Computed values

[PBE] CuAu-ordered GaAlN2 in P-4m2: B0 = 182 GPa